{"formula": "calcium zirconium trioxide", "sg": "R3̄c, no. 167", "xc": "DFT-r2SCAN", "formation energy [eV per atom]": -3.56, "experimental value": "CaZrO3 (Pnma): formation enthalpy -1766.9 kJ/mol, or -3.6625 eV/atom (298 K)"}
{"formula": "CsBaCo2Br8", "sg": "P-1", "xc": "r²SCAN+U+rVV10", "formation energy [eV per atom]": -1.23}
{"formula": "Ba₂Pt₄AuGa₃", "sg": "P4̄m2, no. 115", "xc": "DFT-r2SCAN", "formation energy [eV per atom]": -0.79}
{"formula": "TaNbRhCu", "sg": "Pmmm, no. 47", "xc": "DFT-r2SCAN", "formation energy [eV per atom]": -0.20}
{"formula": "plutonium monoarsenide", "sg": "Pm3̄m, no. 221", "xc": "DFT-r2SCAN", "formation energy [eV per atom]": -1.17}
{"formula": "Zr2O3", "sg": "Pnma", "xc": "DFT-r2SCAN", "formation energy [eV per atom]": -3.36}
{"formula": "Zn₅Al₇", "sg": "Pmm2, no. 25", "xc": "DFT-r2SCAN", "formation energy [eV per atom]": 0.04}
{"formula": "CuZn₂", "sg": "Pnma, no. 62", "xc": "DFT-r2SCAN", "formation energy [eV per atom]": -0.09, "experimental value": "CuZn2 (phase not stated): formation enthalpy -10.413 kcal/mol"}
{"formula": "CsPbI2F", "sg": "P4/mmm", "xc": "r²SCAN+rVV10", "formation energy [eV per atom]": -1.66}
{"formula": "Ca₂PbNpO₆", "sg": "R3, no. 146", "xc": "DFT-r2SCAN", "formation energy [eV per atom]": -2.83}
{"formula": "Sr4Tl2N", "sg": "I41/amd", "xc": "DFT-r2SCAN", "formation energy [eV per atom]": -0.60}
{"formula": "Ti₅VC₃", "sg": "C2/m, no. 12", "xc": "DFT-r2SCAN", "formation energy [eV per atom]": -0.70}
{"formula": "Rb2MgNp3O12", "sg": "R-3m", "xc": "DFT-r2SCAN", "formation energy [eV per atom]": -2.73}
{"formula": "Ag5Se2F2", "sg": "C2/m", "xc": "DFT-r2SCAN", "formation energy [eV per atom]": -0.60}
{"formula": "HfNTe", "sg": "Pmmn, no. 59", "xc": "r²SCAN+rVV10", "formation energy [eV per atom]": -1.32}
{"formula": "Ca2Ir2Ge2B", "sg": "C2/m", "xc": "DFT-r2SCAN", "formation energy [eV per atom]": -0.78}
{"formula": "GaNb₂F₁₁", "sg": "Ibam, no. 72", "xc": "DFT-r2SCAN", "formation energy [eV per atom]": -3.08}
{"formula": "manganese diboride", "sg": "Immm, no. 71", "xc": "DFT-r2SCAN", "formation energy [eV per atom]": -0.19, "experimental value": "MnB2 (hexagonal, P6/mmm): formation enthalpy -94.1 kJ/mol (298.15 K)"}
{"formula": "half-Heusler ZrCoAs", "xc": "DFT-r2SCAN", "formation energy [eV per atom]": -0.89}
{"formula": "BaAcMnS4", "sg": "Cmcm", "xc": "DFT-r2SCAN", "formation energy [eV per atom]": -1.95}
{"formula": "K₂Mn₃F₈", "sg": "C2/m, no. 12", "xc": "r²SCAN+U", "formation energy [eV per atom]": -2.97}
{"formula": "FeSi₂O₆", "sg": "C2/c, no. 15", "xc": "r²SCAN+U+rVV10", "formation energy [eV per atom]": -2.44}
{"formula": "cesium azidotetrazolate", "sg": "P2₁2₁2₁, no. 19", "xc": "DFT-r2SCAN", "formation energy [eV per atom]": 0.19}
{"formula": "Zr₃FeZn", "sg": "Fmmm, no. 69", "xc": "DFT-r2SCAN", "formation energy [eV per atom]": -0.06}